DFT results

| crystal | space group | case | method | remark | ρ(300 K) [μΩ-cm] |
|---|---|---|---|---|---|
| AlRu2P | P4/mmm, #123 | - | r2SCAN meta-GGA | - | 7 |
| NbTaSi2As2 | P4mm, #99 | - | r2SCAN meta-GGA | - | 48 |
| GaLaAlCa | F-43m, #216 | - | DFT (PBEsol) | - | 51 |
| BaPd2Cu3 | P6/mmm | - | r2SCAN meta-GGA | - | 11 |
| ZnAu3 | P-6m2, #187 | - | r2SCAN meta-GGA | - | 9 |
| LaBa3 | I4/mmm, #139 | - | DFT (PBEsol) | - | 49 |
| Ga5IrHf | P4/mmm, #123 | - | r2SCAN meta-GGA | - | 30 |
| Zr6CB5 | P4/mmm, #123 | - | r2SCAN meta-GGA | - | 12 |
| MgZrZn2 | Amm2 | - | DFT (PBEsol) | - | 42 |
| NbTa2Si2 | P4/mbm, #127 | - | DFT (PBEsol) | - | 45 |
| Pt7Hf | Fm-3m, #225 | - | DFT (PBEsol) | - | 14 |
| SnAg2LaGe | I4mm, #107 | - | r2SCAN meta-GGA | - | 21 |
| Ti2ZrHfN4 | Cmmm, #65 | - | DFT (PBEsol) | - | 20 |
| NiMo3 | Cmmm, #65 | - | r2SCAN meta-GGA | - | 16 |
| Sc3Sb2Te | P-3m1 | - | r2SCAN meta-GGA | - | 24 |
| TaNb2TiC4 | Pmm2, #25 | - | DFT (PBEsol) | - | 19 |
| Cu4PtBa | P-6m2, #187 | - | DFT (PBEsol) | - | 18 |
| ZnMgSi | F-43m, #216 | - | r2SCAN meta-GGA | - | 21 |
| LaPt2Al3 | P6/mmm | - | r2SCAN meta-GGA | - | 24 |
| Ga2AlN2P | P3m1 | +2% biaxial strain in the (11-20) plane | r2SCAN meta-GGA | doubtful | 26 |
| GaCuNiSr | R3m, #160 | - | DFT (PBEsol) | - | 12 |
| Ti3IrGa5 | P-62m | - | DFT (PBEsol) | - | 97 |
| AgV4GaC2 | P-6m2 | - | DFT (PBEsol) | - | 22 |
| Al3Ga3Y2 | Pmmm, #47 | - | r2SCAN meta-GGA | - | 15 |